Simulation summary

1. gaseous RuOCl4, name: tetrachlorooxoruthenium: G0W0@ωB97X-D3(BJ)//ωB97X-D3(BJ) (remark: not checked against measurements) binding energy of occupied level 13, counted from the highest, with levels of like energy grouped 25.8 eV, binding energy of occupied level 14, counted from the highest, with levels of like energy grouped 31.2 eV
2. HfSiO$_4$ (I4$_1$/amd, No. 141), complex of a P-on-Si substitution and a Ti-on-Hf substitution, charge -1, spin 1, about Cs symmetry, nucleus: O with 1 Si at 1.60 Å, 1 Hf at 2.12 Å and 1 Ti at 2.13 Å, 2.13 Å from the atom with the most spin: HSE06 p-orbital spin population in the atom's PAW sphere -0.001 electrons
3. beta-Ga2O3 (C2/m), Be on Ga's site next to Si on Ga's site, charge +1, spin 1/2, on the Ga site with 4 O at a mean 1.84 Å and the Ga site with 4 O at a mean 1.84 Å, about Cs symmetry, nucleus: O with 1 Be at 2.04 Å and 2 Ga at 2.06 Å, with the most spin: r²SCAN on HSE06 geometries (remark: in a test radical the isotropic part was over 25% off the all-electron value) ¹⁷O isotropic hyperfine coupling constant -102 MHz, electron–nuclear dipolar coupling constant T for ¹⁷O (A∥ = A$_{iso}$ + 2T) -124 MHz
4. reaction Cu(Me-amd)* → Cu(CH3NC(CH3)NCH2)* + H* on Al-terminated θ-CuAl2(001) precovered with 6.2 C2H5 per nm², 1.46 nm² cell, Me-amd: N,N'-dimethylacetamidinate: harmonic transition-state theory on optB88-vdW//rev-vdW-DF2 (remark: the same calculation in rev-vdW-DF2 missed its lab check on clean surfaces' barriers; the layer has a lower arrangement that the search missed; the surface itself rearranges; the layer rearranges into a higher form than its reference, and a lower one may exist; may be too fast, as any rise to the separated fragments isn't counted) log₁₀ of the reaction probability per gas-surface collision at 300 °C, without blocking by the layer 0.0
5. gas-phase abstraction Cu(P(CH3)3)(acac) + CH3 → Cu(P(CH2)(CH3)2)(acac) + CH4, acac: acetylacetonate: transition-state theory with Eckart tunneling on ωB97M-V//ωB97X-D3(BJ) (remark: not checked against measurements) log10 of the fraction of collisions leading to reaction at 100 °C (high-pressure limit) -9.9, log10 of the fraction of collisions leading to reaction at 200 °C (high-pressure limit) -9.0, log10 of the fraction of collisions leading to reaction at 300 °C (high-pressure limit) -8.3, log10 of the fraction of collisions leading to reaction at 400 °C (high-pressure limit) -7.7
6. Pd$_2$In (Pnma, No. 62): r²SCAN (remark: not checked against measurements) open-sheet share of the Fermi surface area 98 %, fraction of the total Fermi surface area in closed electron pockets 2 %
7. Be and Ge co-doped wurtzite GaN (4.17% and 4.17% of cation sites, respectively), fully relaxed, one Ga$_{44}$Be$_2$Ge$_2$N$_{48}$ SQS, lowest unconstrained polarization switching pathway found for 48 f.u.: HSE06 on r²SCAN+rVV10 geometries (remark: not checked against measurements) energy barrier for polarization reversal 109.6 meV per formula unit
8. amorphous gallium zinc oxide with an atomic Ga:Zn ratio of 5:1, Ga atom (bonded to 4 O and 1 H; to 4 O without the defect; 1.81 Å from the defect) at interstitial H (charge -1; as H on metal; nearest metals Ga at 1.7 Å, Ga at 1.8 Å, Ga at 2.8 Å, Ga at 3.0 Å and Ga at 3.6 Å): r²SCAN (remark: such values missed their lab check; a learned potential made the glass; usually not the lowest form at this charge; includes a lasting rearrangement of the glass; the sign means little, as η is near 1) ⁷¹Ga QCC (C_Q) 14.7 MHz, asymmetry parameter of the nuclear quadrupole interaction 0.99
9. low-cristobalite SiO$_2$(101) carrying 4.9 single (Q³) SiOH groups per 100 Å², reaction O-Zr(NEtMe)3* + H → O-Zr(NEtMe)2(NMeCHMe)* + H2 (hydrogen abstraction by a radical; following O-H* + Zr(NEtMe)4 → O-Zr(NEtMe)3* + HNEtMe; the grafted Zr is bonded to one O and one OH of the surface), periodic cell with a 1.63 nm² cross section: rev-vdW-DF2//r²SCAN+rVV10 (remark: not checked against measurements; no other adsorption site was searched) E(pre-reaction complex) − E(surface) − E(gas-phase reactant) -0.18 eV
10. H-modified Al(111) (1.2 H nm⁻² added to the bare surface), recoil ejection of AlH from the surface, kick along the outward normal to the group AlH as a whole, which has 9 Al-Al and 2 H-Al bonds to the surface and whose Al lies 0.86 Å below the highest atom, 0.83 nm² cell at 0 K, one trajectory after a recoil of 4.734 eV, the departing fragment being the kicked atoms with any ligands that hung on them, less any that have broken away: r²SCAN molecular dynamics sum of the atomic-sphere magnetic moments of the departing fragment at 9.24 fs 0.00 Bohr magnetons, sum of the atomic-sphere magnetic moments of the departing fragment at 19.11 fs 0.00 Bohr magnetons, sum of the atomic-sphere magnetic moments of the departing fragment at 29.6 fs 0.00 Bohr magnetons, sum of the atomic-sphere magnetic moments of the departing fragment at 40.8 fs 0.00 Bohr magnetons, sum of the atomic-sphere magnetic moments of the departing fragment at 52.83 fs 0.00 Bohr magnetons, sum of the atomic-sphere magnetic moments of the departing fragment at 65.39 fs 0.00 Bohr magnetons
11. single Pd adatom at a square-microfacet (A-type) step on the Ti(0001) surface: transition-state theory on r²SCAN+rVV10 with PBEsol's prefactor (remark: this method missed its lab check on barriers; only a scale, as the barrier is under 3 kT) per-path rate constant for adatom hopping on the terrace at 400 °C 1.5e+11 s⁻¹
12. gas-phase abstraction TiCpCl3 + GeH3 → TiCpCl2 + GeH3Cl: ωB97X-D3(BJ) first product's Hirshfeld charge on titanium 0.36 e, Ge–Cl internuclear separation for the new bond in the second-listed product 2.15 angstrom, Mayer bond order of the second product's new germanium–chlorine bond 1.01, partial atomic charge of germanium in the second product (Hirshfeld method) 0.33 e